optB88-vdW//rev-vdW-DF2 gives the dissociation of adsorbed CH2CH(CH2)O into adsorbed CH2CH(CH)O and H on Ir(100) (remark: not checked against measurements) a reaction energy relative to isolated adsorbed species, without coadsorbate interactions of 0.01 eV.
RPBE//rev-vdW-DF2 predicts that the elementary step cyclo[CH(SiH3)CHCHCHCH]* → cyclo[CH(SiH2)CHCHCHCH]* + H* on ZrSi2(021) with Si termination (lattice setting c < a < b) (remark: not checked against measurements) has a reaction energy relative to isolated adsorbed species, without coadsorbate interactions of -0.68 eV.
rev-vdW-DF2//r²SCAN+rVV10 predicts that the reaction O-Si(NCO)3* + NH3 → O-Si(NCO)2(NH2)* + HNCO (co-reactant's ligand exchange; following O-H* + Si(NCO)4 → O-Si(NCO)3* + HNCO; the grafted Si is bonded to one O of the surface) on α-cristobalite SiO2(101) at a hydroxyl coverage of 4.9 nm⁻² (one OH per silanol Si) (1.63 nm² surface cell) (remark: not checked against measurements; other bonds change too; the reference surface relaxed to a lower form) has a reaction energy after byproduct desorption, relative to the separated reactants of 0.32 eV, a reaction energy from isolated reactants to adsorbed products (before desorption) of -0.30 eV and a desorption energy of the gaseous byproduct of 0.62 eV.
RPBE//r²SCAN+rVV10 gives the etch step (*Ge)2GeH2 → the surface without it + GeH2(g) (GeH2 leaving; once the site has reacted with 1 H2) on Ge(111) surface with each topmost Ge atom bonded to one H atom (1.25 nm² supercell) (remark: r2SCAN+rVV10 missed its lab check on desorption; includes the relief of any strain from the step before) a net energy change of the reaction ending in isolated products of 2.13 eV.
optB88-vdW//rev-vdW-DF2 gives the surface reaction SiHI3_ads → SiI3_ads + H_ads on tetragonal MoSi2(110) terminated by both Mo and Si atoms (remark: not checked against measurements) a reaction energy relative to isolated adsorbed species, without coadsorbate interactions of -0.04 eV.
RPBE//rev-vdW-DF2 predicts that the reaction Ti(CH3CH(CH3)O)4* → Ti(CH3CH(CH3)O)3(CH3C(CH3)O)* + H* on Si/Ti-terminated Ti5Si3(0001) (remark: this method puts whole depositions too far uphill; the program warned about an electronic state) has a reaction energy relative to isolated adsorbed species, without coadsorbate interactions of 0.04 eV.
optB88-vdW//rev-vdW-DF2 gives *CH2CHCHCH → *CHCHCHCH + *H on the Hf/N-terminated HfN(100) facet (remark: not checked against measurements) a reaction energy relative to isolated adsorbed species, without coadsorbate interactions of 0.09 eV.
r²SCAN+rVV10//rev-vdW-DF2 gives the reaction Ni(Me-amd)* → Ni* + Me-amd* on Al-terminated Ni2Al3(10-11) (Me-amd: N,N'-dimethylacetamidinate) (remark: this method puts whole depositions too far uphill) a reaction energy relative to isolated adsorbed species, without coadsorbate interactions of -0.15 eV.
r²SCAN+rVV10 predicts that the reaction Ti-O + NH3 → Ti-NH2 + H-O of one molecule with one Ti-O bond in non-crystalline TiSi2O6 (lowest obtained in a survey of bonds of the same type) (remark: this method missed its lab check on reaction energies; a learned potential made the glass; the search is unsure in glasses with a metal) has an energy change on reaction, starting from the free gas and the gas-free glass (negative when favoured) of -1.06 eV.
r²SCAN+rVV10//rev-vdW-DF2 gives cyclo[C(CH3)(SiH)CHCHCHCH]* → (MeCp)* + SiH* on the Si-terminated HfSi(210) surface (axes b < c < a) (remark: not checked against measurements) a reaction energy relative to isolated adsorbed species, without coadsorbate interactions of -0.51 eV.
RPBE//r²SCAN+rVV10 predicts that the etch step *Al + *NH2 + HCl(g) → *Al-Cl + NH3(g) (HCl turning NH2 into NH3; once the site has reacted with 1 HCl) on AlN(10-10) surface with one NH2 on every surface Al atom and one H on every surface N atom (0.93 nm² supercell) (remark: not checked against measurements; other bonds change too) has an energy of the separated products relative to the separated reactants for the best site found of -0.43 eV.
RPBE//rev-vdW-DF2 gives NH3* + I* → NH2* + HI* on CoSi2(110) (Co/Si termination) (remark: not checked against measurements) a reaction energy relative to isolated adsorbed species, without coadsorbate interactions of 0.99 eV.
r²SCAN+rVV10//rev-vdW-DF2 predicts that the reaction of adsorbed ZrCl4 with adsorbed AlCl3 to adsorbed AlCl4 and adsorbed ZrCl3 on Al-terminated D0₂₃-ZrAl3(110) (remark: this method puts whole depositions too far uphill) has a reaction energy relative to isolated adsorbed species, without coadsorbate interactions of 1.01 eV.
r²SCAN+rVV10//rev-vdW-DF2 predicts that the surface step CHCCCHCHO* + O* → CHCCCHCO* + OH* on the (100) face of rhodium (remark: not checked against measurements) has a reaction energy relative to isolated adsorbed species, without coadsorbate interactions of -0.48 eV.
PBE0-D3(BJ) on r²SCAN+rVV10 geometries gives the reaction Ga-O + HCl → Ga-Cl + H-O of one molecule with one Ga-O bond in non-crystalline Ga2O3 (at one 2.03 Å bond chosen for a low-lying TS, where the attacked Ga has 5 O neighbors and the leaving O has 4 Ga, at 92°, 94° and 138° to the bond) (remark: the same calculation in r2SCAN+rVV10 missed its lab check on reaction energies; a learned potential made the glass; other bonds change too; the search is unsure in glasses with a metal; the molecule splits at another bond first) an energy change on reaction, starting from the free gas and the gas-free glass (negative when favoured) of -0.18 eV.
RPBE//rev-vdW-DF2 gives the step in which adsorbed Al(CH3)2Cl2 and adsorbed RuCl(CO)3 react to give adsorbed Ru(CH3)Cl(CO)3 and adsorbed Al(CH3)Cl2 on Al/Ru-terminated RuAl(110) (remark: this method puts whole depositions too far uphill; a bond is so stretched that an adsorbate may be little more than its pieces) a reaction energy relative to isolated adsorbed species, without coadsorbate interactions of -0.63 eV.
RPBE//r²SCAN+rVV10 predicts that the reaction Cl* + H* → HCl (ligand's removal by adsorbed hydrogen; following HCl → Cl* + H*) on bare Cu(111) surface (surface cell area 0.88 nm²) (remark: not checked against measurements) has a ΔE to the non-interacting products (reaction energy) of 0.61 eV, a ΔEr to the adsorbed product state, prior to desorption of 0.73 eV and a desorption energy E_des (gaseous product) of -0.12 eV.
RPBE//r²SCAN+rVV10 predicts that the etch step (*Ge)GeCl3 → *GeCl + GeCl2(g) (GeCl2 leaving; once the site has reacted with 2 HCl) on Si0.5Ge0.5(100)(2×1) with two Cl per dimer (one on each atom) (at the Ge initially bonded to Cl at 2.15, 2.15 and 2.16 Å and to Ge at 2.49 Å, breaking its 2.15 Å and 2.49 Å bonds, 1.22 nm² cell) (remark: not checked against measurements; includes the strain of a crowded layer; may include the relief of strain in an etched pit; one random arrangement of the alloy) has an energy change to the adsorbed products prior to desorption of -0.72 eV.
r²SCAN+rVV10 predicts that the ligand transfer F* + Hhfac → hfac* + HF, which hands hfac to a top Li atom (originally bonded to 5 F) on (100) LiF surface (surface unit cell of 1.18 nm²) (remark: not checked against measurements; the product has a lower form) has a reaction energy ΔE = E(separated products) − E(separated reactants) of 1.11 eV.
rev-vdW-DF2 gives the dissociation of adsorbed CH3OH into adsorbed CH3O and H on Si/Ti-terminated C54 TiSi2(131) (a < b < c setting) (remark: not checked against measurements) a reaction energy relative to isolated adsorbed species, without coadsorbate interactions of -0.75 eV.
RPBE//r²SCAN+rVV10 gives the reaction O-H* + CoCp(CO)2 → O-Co(CO)2* + CpH (first ligand exchange) on hydroxyl-terminated α-Al2O3(0001), 15.3 bridging OH per nm² (surface cell area 1.37 nm²) (remark: not checked against measurements; other bonds change too) a net reaction energy including product desorption, from separated reactants to separated products of 1.15 eV.
PBE0-D3(BJ) on r²SCAN+rVV10 geometries predicts that the reaction Si-O + HBr → Si-Br + H-O of one molecule with one Si-O bond in non-crystalline MgSiO3 (scission of one typical 1.73 Å bond, first shell of attacked Si: 4 O, of departing O: 2 Si + 1 Mg, O-centered angles involving this bond 120° and 132°) (remark: the same calculation in r2SCAN+rVV10 missed its lab check on reaction energies; a learned potential made the glass; other bonds change too; the search is unsure in glasses with a metal; the molecule falls apart with no barrier) has an energy change on reaction, starting from the free gas and the gas-free glass (negative when favoured) of 1.12 eV.
r²SCAN+rVV10//rev-vdW-DF2 gives CH3(ads) → CH2(ads) + H(ads) on Si-terminated PtSi(011), axes b < a < c, at an Si precoverage of 15.8 nm⁻² (1.58 nm² surface supercell) (remark: not checked against measurements; the surface itself rearranges; the layer rearranges into a lower form than its reference; an adsorbed state may be short-lived; the search may have missed a lower arrangement of the layer) a reaction energy relative to isolated adsorbed species, without coadsorbate interactions of 0.14 eV.
r²SCAN+rVV10 gives the reaction Ge-O + HCl → Ge-Cl + H-O of one molecule with one Ge-O bond in amorphous GeO2 (at one 1.75 Å bond picked as typical, with the attacked Ge bonded to 4 O, and the leaving O to 2 Ge at an angle of 126° to the bond) (remark: this method missed its lab check on reaction energies; a learned potential made the glass) an energy change on reaction, starting from the free gas and the gas-free glass (negative when favoured) of 0.42 eV.
r²SCAN+rVV10//rev-vdW-DF2 predicts that the reaction SiHCl3* → SiHCl2* + Cl* on Si-terminated NbSi2(10-12) precovered with 16.3 F per nm² (1.53 nm² cell) (remark: not checked against measurements; the surface itself rearranges; the layer rearranges into a higher form than its reference, and a lower one may exist; an adsorbed state may be short-lived; the layer has a lower arrangement that the search missed; may include a further rebuilding of the surface) has a reaction energy relative to isolated adsorbed species, without coadsorbate interactions of 1.75 eV.
RPBE//r²SCAN+rVV10 predicts that the ligand transfer F* + Zn(C2H5)2 → C2H5* + ZnF(C2H5), which hands C2H5 to a top Zr atom (originally bonded to 6 F) on (-111) face of β-ZrF4 (surface unit cell of 1.80 nm²) (remark: not checked against measurements; the product has a lower form) has a reaction energy ΔE = E(separated products) − E(separated reactants) of 1.73 eV and a desorption energy of the product molecule of 0.58 eV.
rev-vdW-DF2//r²SCAN+rVV10 gives the reaction AsH3(g) → AsH2* + H* (dissociative adsorption) at two atoms of one trimer (bare As and bare As) on clean InAs(111)B-2×2 (1.92 nm² cell) (remark: not checked against measurements; other bonds change too) a reaction energy relative to the separated reactants of 1.07 eV.
RPBE//rev-vdW-DF2 gives SiCl3* → SiCl2* + Cl* on the Ni-terminated (100) surface of δ-Ni2Si (b < a < c setting) with 5.7 SiCl/nm² preadsorbed (1.05 nm² surface supercell) (remark: not checked against measurements; the layer rearranges into a higher form than its reference, and a lower one may exist) a reaction energy relative to isolated adsorbed species, without coadsorbate interactions of -0.81 eV.
rev-vdW-DF2 predicts that the TiSi(210) surface reaction CCHCHCHC* → CCHCCHC* + H* (Si-terminated slab, cell edges b < c < a) (remark: not checked against measurements) has a reaction energy relative to isolated adsorbed species, without coadsorbate interactions of 0.33 eV.
rev-vdW-DF2 on r²SCAN+rVV10 geometries gives the reaction Si-H + CH3OH → Si-OCH3 + H2 of one molecule with one Si-H bond in hydrogenated amorphous silicon-carbon alloy (a-SiC:H) with 42 at.% H (model composition Si40C44H60) (local environment of one 1.49 Å bond selected for an energetically low transition state: target Si linked to 1 H and 3 C, outgoing H to 1 Si) (remark: the same calculation in r2SCAN+rVV10 missed its lab check on reaction energies; the glass is a bond-switching model) a reaction energy E_rxn (w.r.t. the isolated molecule and bare glass, by-product outgassed, negative if downhill) of -0.86 eV.
r²SCAN on r²SCAN+rVV10 geometries gives the reaction Zr-O + HBr → Zr-Br + H-O of one molecule with one Zr-O bond in non-crystalline ZrO2 (at one Zr–O–Zr linkage of 146°, 2.01 Å breaking bond selected for a low-energy final state, target Zr bonded to 7 O, leaving O to 2 Zr) (remark: the same calculation in r2SCAN+rVV10 missed its lab check on reaction energies; a learned potential made the glass; other bonds change too; the search is unsure in glasses with a metal; the molecule falls apart with no barrier; the attacked bond doesn't fully break) an energy change on reaction, starting from the free gas and the gas-free glass (negative when favoured) of -0.02 eV.
rev-vdW-DF2 on r²SCAN+rVV10 geometries gives the reaction Se-Se + H2O → Se-OH + H-Se of one molecule with one Se-Se bond in non-crystalline As2Se3 (d(Se–Se) = 2.36 Å, site selected for a low-lying TS, attacked Se (1 Se + 1 As), leaving Se (1 Se + 1 As, at 99° to the bond)) (remark: the same calculation in r2SCAN+rVV10 missed its lab check on reaction energies; a learned potential made the glass) an energy change on reaction, starting from the free gas and the gas-free glass (negative when favoured) of 1.03 eV.